free pair of neutral nitrogen and oxygen atoms, unrestricted formalism, lowest electronic state obtained / scalar-relativistic ωB97M-V (remark: unlike r2SCAN's) / net number of unpaired spins (0.15 Å apart) 1 / net number of unpaired spins (0.3 Å apart) 1
free pair of neutral rhodium and mercury atoms, unrestricted formalism, lowest electronic state obtained / scalar-relativistic MP2 (remark: unlike r2SCAN's) / net number of unpaired spins (1.2 Å apart) 5 / net number of unpaired spins (2.6 Å apart) 1
free pair of neutral silicon and gallium atoms, unrestricted formalism, lowest electronic state obtained / scalar-relativistic r2SCAN / net number of unpaired spins (0.5 Å apart) 1 / net number of unpaired spins (0.6 Å apart) 1 / net number of unpaired spins (0.7 Å apart) 1 / net number of unpaired spins (0.8 Å apart) 1 / net number of unpaired spins (0.9 Å apart) 1 / net number of unpaired spins (1 Å apart) 1
free pair of neutral copper and arsenic atoms, unrestricted formalism, lowest electronic state obtained / scalar-relativistic LDA (remark: unlike r2SCAN's) / net number of unpaired spins (0.45 Å apart) 2
free pair of neutral lithium and manganese atoms, unrestricted formalism, lowest electronic state obtained / scalar-relativistic LDA (remark: unlike r2SCAN's) / net number of unpaired spins (0.45 Å apart) 2 / net number of unpaired spins (0.5 Å apart) 2 / net number of unpaired spins (0.6 Å apart) 2 / net number of unpaired spins (0.7 Å apart) 2 / net number of unpaired spins (0.8 Å apart) 2 / net number of unpaired spins (0.9 Å apart) 2
single gas-phase pair of neutral Ru atoms, unrestricted formalism, lowest electronic state obtained / scalar-relativistic PBE0 (remark: unlike r2SCAN's) / net number of unpaired spins (0.7 Å apart) 4
free pair of neutral yttrium and niobium atoms, unrestricted formalism, lowest electronic state obtained / scalar-relativistic PBE0 (remark: the basis may hold a barely bound electron too tightly; unlike r2SCAN's) / net number of unpaired spins (0.35 Å apart) 2
an isolated pair of neutral Ne and W atoms, lowest electronic state found, spin-unrestricted / scalar-relativistic Hartree-Fock (remark: unlike r2SCAN's) / net number of unpaired spins (0.7 Å apart) 2 / net number of unpaired spins (1.2 Å apart) 4 / net number of unpaired spins (1.8 Å apart) 6
free pair of neutral krypton and palladium atoms, unrestricted formalism, lowest electronic state obtained / scalar-relativistic r2SCAN / net number of unpaired spins (0.3 Å apart) 0.00 / net number of unpaired spins (0.35 Å apart) 2 / net number of unpaired spins (0.45 Å apart) 2 / net number of unpaired spins (0.5 Å apart) 2 / net number of unpaired spins (0.7 Å apart) 0.00 / net number of unpaired spins (0.8 Å apart) 0.00
free pair of neutral iodine and barium atoms, unrestricted formalism, lowest electronic state obtained / scalar-relativistic ωB97M-V (remark: unlike r2SCAN's) / net number of unpaired spins (1.1 Å apart) 1 / net number of unpaired spins (1.3 Å apart) 1
free pair of neutral phosphorus and palladium atoms, unrestricted formalism, lowest electronic state obtained / scalar-relativistic LDA (remark: unlike r2SCAN's) / net number of unpaired spins (2 Å apart) 1
free pair of neutral phosphorus and manganese atoms, unrestricted formalism, lowest electronic state obtained / scalar-relativistic r2SCAN (remark: spin-contaminated, so the true ground state's may differ) / net number of unpaired spins (1.8 Å apart) 4 / net number of unpaired spins (2 Å apart) 4